Calculated properties

formula  space group  functional  result
monoclinic MoFeSr2O6  P21/c, no. 14  r2SCAN+U  dE_g/dP -12.9 meV/GPa; theoretical hydrostatic deformation potential of the gap (dE_g/dlnV) 2.18 eV; theoretical V(∂Eg^dir/∂V) 1.51 eV; volume dependence of the magnetic moment, ∂ln m/∂ln V 0.18; hydrostatic bulk modulus 169 GPa
rhombohedral SrMnSe2O8  R-3, no. 148  r2SCAN+U  dE_g/dP -21.3 meV/GPa; theoretical hydrostatic deformation potential of the gap (dE_g/dlnV) 1.20 eV; theoretical V(∂Eg^dir/∂V) 1.06 eV; volume dependence of the magnetic moment, ∂ln m/∂ln V 0.00; hydrostatic bulk modulus 56.2 GPa
Bi2Ti3(PO4)6  R3  DFT-r2SCAN  dE_g/dP 46.2 meV/GPa; theoretical hydrostatic deformation potential of the gap (dE_g/dlnV) -2.74 eV; theoretical V(∂Eg^dir/∂V) -2.99 eV; hydrostatic bulk modulus 59.3 GPa
tetragonal Cs2GeCl5F  I4mm, no. 107  r2SCAN+rVV10  dE_g/dP -132 meV/GPa; theoretical hydrostatic deformation potential of the gap (dE_g/dlnV) 1.99 eV; theoretical V(∂Eg^dir/∂V) 1.99 eV; hydrostatic bulk modulus 15.0 GPa
monoclinic NiV3P4O16  Pm, no. 6  r2SCAN+U  dE_g/dP -0.5 meV/GPa; theoretical hydrostatic deformation potential of the gap (dE_g/dlnV) 0.04 eV; theoretical V(∂Eg^dir/∂V) -0.16 eV; volume dependence of the magnetic moment, ∂ln m/∂ln V 0.08; hydrostatic bulk modulus 71.7 GPa
monoclinic VCaCsO4  P21/m, no. 11  DFT-r2SCAN  dE_g/dP 11.8 meV/GPa; theoretical hydrostatic deformation potential of the gap (dE_g/dlnV) -0.35 eV; theoretical V(∂Eg^dir/∂V) -0.61 eV; hydrostatic bulk modulus 29.4 GPa
linarite (PbCuSO6H2)  -  r2SCAN+rVV10  dE_g/dP 1.0 meV/GPa; theoretical hydrostatic deformation potential of the gap (dE_g/dlnV) -0.05 eV; theoretical V(∂Eg^dir/∂V) -0.18 eV; volume dependence of the magnetic moment, ∂ln m/∂ln V 0.02; hydrostatic bulk modulus 51.4 GPa
cubic IrMgSr2O6  Fm-3m, no. 225  DFT-r2SCAN  dE_g/dP -12.8 meV/GPa; theoretical hydrostatic deformation potential of the gap (dE_g/dlnV) 1.80 eV; theoretical V(∂Eg^dir/∂V) 1.39 eV; volume dependence of the magnetic moment, ∂ln m/∂ln V 0.23; hydrostatic bulk modulus 141 GPa
hexagonal Lu3Se4O12F  P63, no. 173  DFT-r2SCAN  dE_g/dP 14.9 meV/GPa; theoretical hydrostatic deformation potential of the gap (dE_g/dlnV) -0.77 eV; theoretical V(∂Eg^dir/∂V) -0.77 eV; hydrostatic bulk modulus 51.7 GPa
triclinic FeTeBr7  P1, no. 1  r2SCAN+U+rVV10  dE_g/dP -113 meV/GPa; theoretical hydrostatic deformation potential of the gap (dE_g/dlnV) 1.36 eV; theoretical V(∂Eg^dir/∂V) 1.13 eV; volume dependence of the magnetic moment, ∂ln m/∂ln V 0.04; hydrostatic bulk modulus 12.1 GPa
tetragonal BaSbTe2F  P4/nmm, no. 129  r2SCAN+rVV10  dE_g/dP -29.1 meV/GPa; theoretical hydrostatic deformation potential of the gap (dE_g/dlnV) 1.20 eV; theoretical V(∂Eg^dir/∂V) 1.20 eV; hydrostatic bulk modulus 41.0 GPa
Sr2CoMoO6  P21/c  r2SCAN+U  dE_g/dP -25.6 meV/GPa; theoretical hydrostatic deformation potential of the gap (dE_g/dlnV) 3.77 eV; theoretical V(∂Eg^dir/∂V) 3.77 eV; volume dependence of the magnetic moment, ∂ln m/∂ln V -0.02; hydrostatic bulk modulus 147 GPa